DFT-r2SCAN predicts that a neutral N vacancy (VN) in Al₁₁O₁₅N (No. 1) (μ_N at the N-rich limit) has an E_f of 6.34 eV.

DFT-r2SCAN gives a neutral O vacancy (VO) in Al₂Mo₃O₁₂ (aluminum molybdenum oxide) (No. 60) (8d (0.1, 0.41, 0.17), O-rich chemical potentials) an E_f of 5.22 eV.

DFT-r2SCAN predicts that a neutral O vacancy (VO) in MgS₂O₇ (No. 2) (2i site at (0.16, 0.32, 0.6), O-rich conditions) has an E_f of 2.61 eV.

r²SCAN+rVV10 gives a neutral Sb vacancy (VSb) in In₃AlSb₄ (indium aluminum antimonide) (No. 121) (μ_Sb at the Sb-rich limit) an E_f of 2.90 eV.

r²SCAN+U gives a neutral Mn vacancy (VMn) in SrMn₄O₈ (strontium manganese oxide) (No. 12) (4i site at (0.26, 0, 0.52), Mn-rich conditions) an E_f of 5.67 eV.

DFT-r2SCAN predicts that a neutral Ba vacancy in BaSi2O5 (C2/c) (site 8f at 0.16 0.45 0.44, Ba-rich) has an E_f of 11.75 eV.

r²SCAN+rVV10 gives a neutral Si vacancy in Ag2CdSiSe4 (I-42m) (Si-rich) (remark: ends as Se on Si's site beside a vacancy of Se) an E_f of 3.74 eV.

DFT-r2SCAN predicts that a neutral Ag vacancy (VAg) in orthorhombic Ag₂SO₄ (μ_Ag at the Ag-rich limit) has an E_f of 0.79 eV.